Simulation summary

[WC] Ti2MoWGe4Si4 (space group C222) (remark: doubtful: it includes the strain energy of another functional's geometry): formation energy = -0.35 eV atom⁻¹
[HSE] stannite Cu2ZnGeSe4 (space group I-42m): formation energy = -0.49 eV atom⁻¹
[rev-vdW-DF2] Mn2Au3 (space group I4/mmm) (remark: not the ground state; doubtful: it includes the strain energy of another functional's geometry): formation energy = 0.00 eV atom⁻¹
[SevenNet-l3i5 (machine-learned potential)] ordered Zr3In0.5Al0.5 (space group Pm-3): formation energy = -0.24 eV atom⁻¹
[GGA-PBEsol] MgLaCuGa2 (space group I-4m2): formation energy = -0.41 eV atom⁻¹
[optPBE-vdW] CuPdBa2 (space group R3m): formation energy = -0.38 eV atom⁻¹
[MACE-MPA-0 (machine-learned potential)] Cu4S3O (space group I-42m): formation energy = -0.23 eV atom⁻¹
[OFR2] Zr3Sb2 (space group R-3m): formation energy = -0.54 eV atom⁻¹